{"formula": "monoclinic HfO2", "case": "tungsten–carbon defect pair (W_Hf–C_O)", "xc": "HSE06", "remark": "some electrons of C_O–W_Hf(-4) may be the host's own; C_O–W_Hf can rearrange into a lower defect; some electrons of W_Hf(-3) may be the host's own", "binding energy of the complex (isolated defects minus complex) for Fermi level at the conduction band minimum [eV]": -0.42}